Calculations on Fr2YInI6 (Fm-3m, no. 225) with SOGGA11 (remark: without LO-TO splitting) yield an ω_max(Γ) of 138 1/cm.

Calculations on CaIn2O4 (Cmcm) with r2SCAN+D3(BJ)-ATM (remark: without LO-TO splitting) yield an ω_max(Γ) of 639 1/cm.

Calculations on Mg2CdZnO4 (I-42m) (+1.6% biaxial strain in the (001) plane) with PBEsol (remark: without LO-TO splitting) yield an ω_max(Γ) of 514 1/cm.

Calculations on Ag2Cu2TiTe4 (I-42m, no. 121) ((001) plane strained biaxially by -0.75%) with HSE06 (remark: without LO-TO splitting) yield an ω_max(Γ) of 278 1/cm.

With MACE-MPA-0 (machine-learned potential), we obtain for W5Mo4 (I4/mmm, no. 139) (under 2.5 GPa) (remark: without LO-TO splitting) an ω_max(Γ) of 250 1/cm.

Calculations on CaTlO6Br (P312, no. 149) with GAM (remark: without LO-TO splitting) yield an ω_max(Γ) of 603 1/cm.

Calculations on RbLuTe2 (R-3m) with PBEsol (remark: without LO-TO splitting) yield an ω_max(Γ) of 144 1/cm.

With r2SCAN, we obtain for Al3BPAsSb2 (Amm2, no. 38) (remark: without LO-TO splitting) an ω_max(Γ) of 550 1/cm.